Calculated properties

A Cl substitutional on S in tetragonal MgAg2SnS4 (P-42m, no. 111) (1 in every 16 substituted) was studied in r²SCAN, where its net magnetic moment of the simulation cell (spin only) equals 1 Bohr magnetons and its highest spin magnetic moment among all atomic sites equals 0.191 Bohr magnetons.
The (110) surface plane of tetragonal Sc5AuAl4 (P4/mmm, no. 123) (t_film = 7.1 Å) was studied in HSE06 (remark: doubtful: it includes the strain energy of another functional's geometry), where its γ_surf equals 1.38 J/m^2.
orthorhombic MnCr2WO8 (Cmmm, no. 65) was studied in HSE06 (remark: not the ground state), where its highest spin magnetic moment among all atomic sites equals 2.905 Bohr magnetons.
A neutral Mn-site vacancy in tetragonal MnTi2O4 (I4_1/amd, no. 141) (periodic cell with 28 atoms) was studied in AM05, where its DOS within ~0.4 eV of E_F equals 0.500 states/eV per atom, its spin polarization near E_F equals -21.44 %, its net magnetic moment of the simulation cell (spin only) equals 12.82 Bohr magnetons and its highest spin magnetic moment among all atomic sites equals 4.200 Bohr magnetons.
Within r²SCAN, monoclinic Fe5Co3B8 (Cm, no. 8) (remark: doubtful: it includes the strain energy of another functional's geometry) is found to have a mixing enthalpy with respect to Pnma FeB and Pnma CoB of 27.74 meV per atom.
A Mn substitutional on Zn (site 1 of 2) in monoclinic MgCd3Zn2O6 (Cm, no. 8) (1 in every 4 substituted) was studied in HSE06 (remark: doubtful), where its theoretical widest DOS gap near the Fermi level E_F equals 1.116 eV.
Within HSE06, orthorhombic InSnI3 (Cmcm, no. 63) is found to have a theoretical widest DOS gap near the Fermi level E_F of 2.122 eV and a theoretical highest occupied to lowest unoccupied eigenvalue gap of 2.122 eV.
Within PBEsol, SrAs (P-6m2) is found to have a DOS within ~0.4 eV of E_F of 0.131 states/eV per atom.